First-principles data

Task: estimate the SOGGA result for rhombohedral NdOF (R-3m).
Answer: computed VBM–CBM gap 0.22 eV